[DFT (r2SCAN)] an SnS-type monolayer of GeSe, at +4% strain along the armchair axis with the other axis held, in a form that is relaxed from a start with the two planes slid opposite ways, and the metals close together between the chalcogens, on the polar form's lattice (remark: not checked against measurements): energy difference ΔE relative to the polar phase = 4.34 meV per 4-atom cell
[DFT-PBEsol] 2D SnSiTe2 (SnS prototype), top Si+Te, bottom Sn+Te, zigzag-polarized form, at the polar phase's lattice (remark: not checked against measurements): energy difference ΔE relative to the polar phase = 40.44 meV per 4-atom cell
[r²SCAN+rVV10] SnS-type phase of monolayer SnS, at +4% biaxial strain, in a form that is relaxed from a start with the two planes slid opposite ways, and the metals close together between the chalcogens, on the polar form's lattice (remark: not checked against measurements): energy difference ΔE relative to the polar phase = 278.34 meV per 4-atom cell